DFT results

When Zn on Si's site next to interstitial Fe in diamond cubic Si (Fd-3m) (charge 0, spin 2, about Cs symmetry, nucleus: Si with 4 Si at 2.36 to 2.40 Å and 1 Fe at 2.91 Å, 2.91 Å from the atom with the most spin, mean of 2 alike) is calculated with PBEsol on HSE06 geometries, the ∫(ρ↑ − ρ↓) dV over the atom's Voronoi cell is 0.011 electrons.

When the H_i–Va_C pair in 4H-CSi (4H polytype, charge 0, spin 1/2, on the quasi-cubic site of C, about Cs symmetry, nucleus: Si with 1 H at 1.75 Å and 3 C at 1.87 to 1.90 Å, with the most spin) is calculated with r2SCAN on HSE06 geometries, the ∫(ρ↑ − ρ↓) dV over the atom's Voronoi cell is 0.273 electrons.